First-principles data

GGA-PBE gives a tellurium substitutional on arsenic (Te_As) (next to 4 B) in As2BGa [#156] (x_Te = 25%) (remark: doubtful) a density of states within about 0.4 eV of the Fermi energy of 0.170 states/eV per atom.
GGA-PBE predicts that an arsenic substitutional on silicon (As_Si) (next to 2 Ni, 3 Si and 4 Ti) in Ti3NiSi4 (titanium nickel silicide) [#6] (x_As = 6.25%) has a density of states within about 0.4 eV of the Fermi energy of 0.546 states/eV per atom.